trigonal ordered Mg0.375Hg0.125Zn0.5Se (P3m1), (0001)-plane biaxial strain: -3% by BEEF-vdW => calculated direct band gap 0.488 eV
RhCoAl (Fmmm) by OFR2 => density of states within about 0.2 eV of the Fermi energy 0.711 states/eV per atom, spin polarization near the Fermi level -32.51 %, largest local magnetic moment (spin contribution) 1.730 μ_B
tetragonal GeSe2 (germanium diselenide) (P41212) by rev-vdW-DF2 => volume per atom 26.7 Å³ per atom
RbNaZnTe2 (C2/c) by MACE-MPA-0 (machine-learned potential) (remark: without LO-TO splitting) => top zone-centre optical mode 182 cm^-1
orthorhombic Al2Ge3 (Fmmm) by HSE12s => volume per atom 17.7 Å³ per atom
trigonal ordered Hf0.75Ti0.25Se1.25Te0.75 (P3m1), +1.6% uniaxial deformation along [1-100] by TASK => density of states within about 0.4 eV of the Fermi energy 0.223 states/eV per atom
CsInAs (C2/m) by r2SCAN meta-GGA (remark: without LO-TO splitting) => top zone-centre optical mode 181 cm^-1
orthorhombic Sc2TaPO8 (Cmmm), at p = 6 GPa by TASK => calculated direct band gap 2.824 eV
rhombohedral Cs3MoO3H3 (R3), +1% uniaxial deformation along [1-100] by MACE-MPA-0 (machine-learned potential) => strain-induced change in total energy 0.218 meV per atom, tension-positive uniaxial stress 0.325 GPa
monoclinic ordered In0.625Ga0.375As (C2/m) by SevenNet-0 (machine-learned potential) => bulk elastic modulus 65 GPa
orthorhombic CaCd (Pnma) by HSE06 hybrid DFT => Debye temperature from elastic wave velocities 199.4 K
AlB2-type titanium diboride (P6/mmm) by SCAN => density of states within about 0.2 eV of the Fermi energy 0.133 states/eV per atom
tetragonal TlPb2F5 (I4/mmm) by r2SCAN+rVV10 => calculated direct band gap 3.956 eV
hexagonal Lu6PtIn2 (P-62m) by PET-OMat-S (machine-learned potential) => bulk elastic modulus 57 GPa
monoclinic TaMo6Cr (Cm) by r2SCAN+rVV10 (remark: doubtful: it includes the strain energy of another functional's geometry) => energy difference ΔE with respect to the Cmmm ordered configuration -5.923 meV per atom
tetragonal HfSiO4 (hafnium silicate) (I41/amd) by HSE06 hybrid DFT => calculated direct band gap 7.643 eV
orthorhombic VCoGe (Pnma), (001)-plane biaxial strain: -0.8% by MACE-MPA-0 (machine-learned potential) => volume per atom 12.9 Å³ per atom
K3BiAs6Se12 (P-3) by DFT (PBEsol) => calculated electronic band gap 1.37 eV
FePt2Zn (P4/mmm), +2.4% biaxial strain in the (001) plane by BLYP => density of states within about 0.2 eV of the Fermi energy 0.457 states/eV per atom, mean magnitude of the group velocity on the Fermi surface 5.402 10⁵ m/s, spin polarization near the Fermi level -51.15 %, largest local magnetic moment (spin contribution) 3.044 μ_B
In3AlAs2Sb2 (P-4m2), +3.6% uniaxial strain along [100] by BEEF-vdW => calculated electronic band gap 0.00 eV
L12 VPd3 by DFT (PBEsol) => net spin moment 0.31 μ_B/atom
cubic Zr12In2BiAs (Fm-3) by PET-MAD-S 1.6 (machine-learned potential) (remark: without LO-TO splitting) => top zone-centre optical mode 206 cm^-1
tetragonal Sc3ZrPd2 (P4/mmm) by DFT (PBEsol) => single-crystal elastic constant C33 116.1 GPa, single-crystal elastic constant C44 51.94 GPa, Poisson's ratio (Voigt–Reuss–Hill average) 0.324, aggregate compressional wave velocity VP 4.873 km/s, transverse sound velocity vt of the polycrystalline aggregate 2.487 km/s, Debye temperature from elastic wave velocities 310.4 K
tetragonal CdSn2S3 (I4/mmm), I4/mmm ordering by r2SCAN+rVV10 => unit-cell parameter a 4.051 Å, lattice parameter c 16.98 Å, theoretical density 5.316 g/cm³, average nearest-neighbor distance 2.662 Å